Computed values

evGW0@r²SCAN run on Bi2SiN2O2 (P-3m1) finished: calculated direct band gap = 2.116 eV, median ħω of optical transitions = 5.736 eV
DFT-PBEsol run on Pt5Pd (C2/m), ε = -2.25% along [010], all other strain components zero finished: DOS near EF (about ±0.2 eV) = 1.695 states/eV per atom, ΔE vs. the undeformed cell = 9.963 meV/atom, tension-positive uniaxial stress = -10.29 GPa